Simulation summary

* SrIn14TcO24 in P-1: DFT-r2SCAN ρ 6.82 g/cm^3, ΔE vs. competing phases 41 meV atom⁻¹, E_coh 4.63 eV atom⁻¹
* orthorhombic Mo3Ni2Na2O12 in Pna2_1: r2SCAN+U ρ 4.23 g/cm^3
* monoclinic IrOs2W in P2/m: DFT-r2SCAN ρ 21.74 g/cm^3, ΔE vs. competing phases 85 meV atom⁻¹, E_coh 7.97 eV atom⁻¹, N(E_F) 0.48 per eV per atom
* monoclinic Ta24Al5Se49 in Pm: r2SCAN+D4 ρ 7.40 g/cm^3, ΔE vs. competing phases 43 meV atom⁻¹, N(E_F) 0.30 per eV per atom